DFT results

At the r²SCAN level, Ca6AuN3 in P21/m, No. 11 shows a main component V_zz of the EFG tensor at Au of 11.7 ×10²¹ V/m², an EFG asymmetry parameter η at the Au site of 0.49, a modulus of the gold nuclear quadrupole coupling e²Qq/h of 155 MHz and a highest ν_NQR(Au) of 80.7 MHz. At the r²SCAN level, Sc2IrGa in P4/mmm, No. 123 shows a main component V_zz of the EFG tensor at Ir of -5.18 ×10²¹ V/m² and an EFG asymmetry parameter η at the Ir site of 0.00. At the r²SCAN+rVV10 level, La2Ir2Te in P63/mmc, No. 194 shows a main component V_zz of the EFG tensor at Ir of 15.3 ×10²¹ V/m² and an EFG asymmetry parameter η at the Ir site of 0.00. According to r²SCAN, Ag2AuZn6 in C2/c, No. 15 has a main component V_zz of the EFG tensor at Au of -10.7 ×10²¹ V/m², an EFG asymmetry parameter η at the Au site of 0.46, a modulus of the gold nuclear quadrupole coupling e²Qq/h of 142 MHz and a highest ν_NQR(Au) of 73.2 MHz. According to r²SCAN, Sr2Ir2Ge2B in C2/m has a main component V_zz of the EFG tensor at Ir of 4.97 ×10²¹ V/m² and an EFG asymmetry parameter η at the Ir site of 0.26. According to r²SCAN, Ir2InAl in P4/mmm, No. 123 has a main component V_zz of the EFG tensor at Ir of 10.6 ×10²¹ V/m², an EFG asymmetry parameter η at the Ir site of 0.00, a modulus of the iridium nuclear quadrupole coupling e²Qq/h of 210 MHz and a highest ν_NQR(Ir) of 105 MHz. At the r²SCAN level, SrIr2Al3 in Cmcm, No. 63 shows a main component V_zz of the EFG tensor at Ir of -31.4 ×10²¹ V/m² and an EFG asymmetry parameter η at the Ir site of 0.04. At the r²SCAN level, NbPd9Au2 in P4/mmm, No. 123 shows a main component V_zz of the EFG tensor at Au of 2.54 ×10²¹ V/m² and an EFG asymmetry parameter η at the Au site of 0.00. At the r²SCAN level, La2Rh3IrGe4 in P-4m2, No. 115 shows a main component V_zz of the EFG tensor at Ir of -6.71 ×10²¹ V/m² and an EFG asymmetry parameter η at the Ir site of 0.00. At the r²SCAN level, Mg8PtCu2 in C2/m, No. 12 shows a main component V_zz of the EFG tensor at Pt of -5.32 ×10²¹ V/m² and an EFG asymmetry parameter η at the Pt site of 0.03. At the r²SCAN+rVV10 level, Cs2RbHgCl5 in Cmc21, No. 36 shows a main component V_zz of the EFG tensor at Hg of -10.0 ×10²¹ V/m² and an EFG asymmetry parameter η at the Hg site of 0.29. At the r²SCAN level, Sc2IrPdAl4 in Amm2, No. 38 shows a main component V_zz of the EFG tensor at Ir of -8.20 ×10²¹ V/m², an EFG asymmetry parameter η at the Ir site of 0.80, a modulus of the iridium nuclear quadrupole coupling e²Qq/h of 162 MHz and a highest ν_NQR(Ir) of 89.2 MHz. At the r²SCAN level, Zr5AuSb3 in P63/mcm shows a main component V_zz of the EFG tensor at Au of 3.86 ×10²¹ V/m², an EFG asymmetry parameter η at the Au site of 0.00, a modulus of the gold nuclear quadrupole coupling e²Qq/h of 51.0 MHz and a highest ν_NQR(Au) of 25.5 MHz. According to r²SCAN, MgRuIrO6 in P-31c has a main component V_zz of the EFG tensor at Ir of 19.1 ×10²¹ V/m². At the r²SCAN level, KHg(SCN)3 in P21/m, No. 11 shows a main component V_zz of the EFG tensor at Hg of -36.2 ×10²¹ V/m² and an EFG asymmetry parameter η at the Hg site of 0.17. According to r²SCAN, Pt2ZnAl in P4/mmm, No. 123 has a main component V_zz of the EFG tensor at Pt of 13.8 ×10²¹ V/m² and an EFG asymmetry parameter η at the Pt site of 0.00.